Ta3W2Mo (P2/m), (100) surface, 8.4 Å film; r2SCAN+SOC (remark: doubtful: it includes the strain energy of another functional's geometry); surface energy σ 3.4 J m⁻²
BaSr4Ca4 (I4/mmm), neutral N interstitial, 27-atom cell; DFT-r2SCAN; average DOS within approximately ±0.4 eV of the Fermi level 1.102 states/eV per atom